Within PBEsol on HSE06 geometries, Ca on Hf's site next to Sn on Hf's site in monoclinic HfO2 [P21/c] (charge -1, spin 1/2, about C1 symmetry, nucleus: Hf with 7 O at 2.03 to 2.28 Å, 3.84 Å from the atom with the most spin) (remark: this charge is never the stable one) is found to have a net spin on the atom (in its Voronoi cell) of 0.002 electrons.